Computed values

According to PBEsol ΔSCF on r2SCAN+rVV10 geometries, a Si atom (in Cl5Si2; bonded to 2 Cl and Si, and to O of the surface) of the adsorbed product of the step O-H* + Si2Cl6 → O-Si(SiCl3)Cl2* + HCl (SiCl3 = trichlorosilyl) on AlN(10-10), with one OH on each top Al and one H on each top N (coverage 1.08 per nm²) (remark: not checked against measurements; the surface is metastable, as it has a lower form; the product may have lower forms) has a Si 2p3/2 BE shift (reference: Si attached to Si and 3 Cl in Si2Cl6 vapor) of -1.81 eV.
According to PBEsol ΔSCF on r2SCAN+rVV10 geometries, a Si atom (in Cl4Si2; bonded to 2 Cl and Si, and to O of the surface; one of 2 alike) of reacted Si2Cl6 (split into Cl4Si2 (on O) and 2 × Cl (on Hf)) on bare monoclinic HfO2(001) (coverage 0.95 per nm²) (remark: not checked against measurements; the surface is metastable, as it has a lower form; other products may be lower) has a Si 2p3/2 BE shift (reference: Si attached to Si and 3 Cl in Si2Cl6 vapor) of -2.00 eV.